Task: estimate the DFT (LDA) result for BrH4ILiNaO2 [Pm, monoclinic] (remark: doubtful: it includes the strain energy of another functional's geometry).
Answer: ΔHf -1.44 eV/atom

Task: estimate the DFT-PBEsol result for Al3As6Ga4P [R3m, rhombohedral] (in the In4Al3PAs6 lattice) (remark: doubtful: the gap is so narrow that the bands may be crossed or inverted).
Answer: computed min. direct gap 0.108 eV

Q: What does PET-OMat-S+D3(BJ) (machine-learned potential) give for Ba2CaSe4Sr [Cmmm, orthorhombic]?
A: The volume per atom is 32.3 Å³/atom.

Q: What does DD-RSH-CAM give for BaHfK2SSe3 [P1, triclinic]?
A: The computed min. direct gap is 4.634 eV.

Task: estimate the DFT-PBEsol result for F6InNaTi [P312, trigonal].
Answer: compression modulus 23 GPa

Q: What does DFT-HSE06 give for RbHgBiF6 [P312]?
A: The computed min. direct gap is 4.976 eV.

Q: What does rMGGAC give for HgI2O2Pb2 [C2/m, monoclinic]?
A: The computed min. direct gap is 2.575 eV.

Task: estimate the r2SCAN+SOC result for HfN3RuTi [I4mm, tetragonal].
Answer: ΔHf -1.17 eV/atom

Task: estimate the LDA+U result for Hg2S5Sn2Zn [I-4m2, tetragonal].
Answer: computed bandgap energy 0.18 eV

Q: What does r2SCAN0 give for CsCu3S2 [C2/m, monoclinic]?
A: The computed min. direct gap is 2.715 eV.

Task: estimate the DFT-PBEsol result for SrPdO3 [C2/m] (+2% biaxial strain in the (010) plane).
Answer: lowest optical-branch frequency at the BZ center (negative for an imaginary mode) 34.98 1/cm, average high-frequency dielectric constant 5.957 and directionally averaged long-wavelength refractive index 2.441

Q: What does DFT-r2SCAN give for MoO6W [R3m, rhombohedral] (remark: without LO-TO splitting)?
A: The top zone-centre optical mode is 1061 1/cm.

Q: What does LAK give for Ga2GeTe [I-42d, tetragonal] ((001)-plane biaxial strain: +1%)?
A: The computed bandgap energy is 0.90 eV.

Task: estimate the DFT-PBEsol result for Mg2Y2Cu2As3P [Cm] (remark: doubtful: the gap is so narrow that the bands may be inverted).
Answer: hole conductivity effective mass (directional harmonic mean) 0.235 mₑ

Q: What does SevenNet-l3i5 (machine-learned potential) give for BCCo2In2Ni4 [I4/mmm, tetragonal]?
A: The single-crystal elastic constant C44 is 18.25 GPa, the VRH Poisson's ratio is 0.400, the polycrystalline longitudinal sound velocity is 4.691 km s⁻¹, the shear sound speed (polycrystalline) is 1.916 km s⁻¹ and the elastic Debye temperature θD is 285.4 K.

Q: What does DFT (LDA) give for Ag2CuMg [I4/mmm, tetragonal] ((110)-plane biaxial strain: +2.4%)?
A: The volume per atom is 15.5 Å³/atom.

Task: estimate the DFT-PBEsol result for PbS3TeZn3 [P3m1, trigonal] (remark: without LO-TO splitting).
Answer: top zone-centre optical mode 327 1/cm

Task: estimate the HISS result for AlInSb4Sc2 [R3m, rhombohedral] (in the InGa2AlSb4 lattice).
Answer: computed min. direct gap 1.880 eV

Q: What does DFT-PBEsol give for O8Se3Te [C2, monoclinic]?
A: The elastic Debye temperature θD is 276.2 K.

Task: estimate the DFT-PBEsol result for Ca2PtNi3 [R-3m].
Answer: compression modulus 118 GPa

Task: estimate the DFT-PBEsol result for LaTaN2O [Ima2].
Answer: shear sound speed (polycrystalline) 2.697 km s⁻¹ and elastic Debye temperature θD 384.1 K

Task: estimate the MACE-MPA-0 (machine-learned potential) result for MoZr5 [C2/m, monoclinic].
Answer: volume per atom 21.9 Å³/atom

Q: What does DFT-r2SCAN give for HgMg3S2Se2 [Pmm2, orthorhombic] (remark: without LO-TO splitting)?
A: The top zone-centre optical mode is 365 1/cm.

Task: estimate the DFT (LDA) result for AuIn5Sc [P4/mmm, tetragonal].
Answer: ΔHf -0.26 eV/atom